Simulation summary

TaNb4Mo [Cmmm] (+1% uniaxial strain along [100]) was studied in PBEsol (remark: without LO-TO splitting), where its highest optical phonon frequency at Γ equals 233 cm⁻¹.
Within PBEsol, rhombohedral Ge7STe6 [R-3m, no. 166] (keeping the Sn7STe6 lattice) (remark: without LO-TO splitting) is found to have a highest optical phonon frequency at Γ of 155 cm⁻¹.